Formula & Symmetry & System & Functional & Cleavage energy [J/m2] \\
\hline
Nb2CSe2 & P-3m1 & 2D sheet, layer count 1 & r2SCAN+D3(BJ) & 0.5 \\
Sn3Se2S4 & P-1 & 2D sheet, 2 monolayers & PET-OMat-S+D3(BJ) (machine-learned potential) & 0.3 \\
sodium tin tribromide & Cmc21 & 2D sheet, layer count 1 & rVV10 & 0.2 \\
bismuth selenide bromide & P3m1 & 2D sheet, 2 monolayers & HSE06+D3 & 0.2 \\